compound; symmetry; system; theory; remark; result
CoAg2Cu; Pmm2; Mn substituting for Cu, 25% Mn; DFT (r2SCAN); doubtful: the cells may be in different spin or electronic states, so their differences needn't come from the stated change; "N(E) within ~0.4 eV of EF 0.449 states/eV per atom; spin polarization near EF -34.48 %; M_tot per cell 11.6 μB"
La2Cu2GeSn; P-6m2, #187; neutral Ge on the Sn site (Ge_Sn), calculated in a cell of 24 atoms; hybrid DFT (HSE06); -; N(E) within ~0.4 eV of EF 0.260 states/eV per atom
BaCu4P2; R-3m, #166; Pb substituting for Cu (Pb_Cu) (6-fold site), 1 of 16 replaced; AM05; -; N(E) within ~0.4 eV of EF 0.246 states/eV per atom
HfFePd6; P6_3/mmc, #194; -; DFT (r2SCAN); -; "N(E) within ~0.4 eV of EF 0.448 states/eV per atom; spin polarization near EF -23.82 %; largest atomic spin magnetic moment 3.666 μB"
Ba3CaMg; Cmcm; neutral Mg vacancy, 30-atom cell; hybrid DFT (HSE06); -; N(E) within ~0.4 eV of EF 1.180 states/eV per atom
Ga5As3Te3; Pmm2; -; vdW-DF2; -; N(E) within ~0.4 eV of EF 0.078 states/eV per atom
KOsOBr4; -; Ba substituting for K (Ba_K) in a sheet, 1 of 4 replaced; r2SCAN+rVV10; -; "N(E) within ~0.4 eV of EF 0.544 states/eV per atom; spin polarization near EF -6.95 %; largest atomic spin magnetic moment 0.184 μB"
CsTlTaCl6; P3m1; -; MS2; -; N(E) within ~0.4 eV of EF 0.790 states/eV per atom
Ti5Ge3; P-31m; -; BEEF-vdW; -; N(E) within ~0.4 eV of EF 0.799 states/eV per atom
B11 TiAg; -; substitutional K impurity at the Ti site, 1 in 16; DFT-LDA; -; N(E) within ~0.4 eV of EF 0.694 states/eV per atom
SrNi4O8; R-3m, #166; N substituting for Ni (N_Ni) (site 1 of 2), N doping level: 25%; DFT (r2SCAN); -; "N(E) within ~0.4 eV of EF 0.150 states/eV per atom; spin polarization near EF 16.58 %; M_tot per cell 3 μB; largest atomic spin magnetic moment 1.782 μB"
Zr4GaSb; P4/mcc, #124; -; r2SCAN+SOC; -; N(E) within ~0.4 eV of EF 0.635 states/eV per atom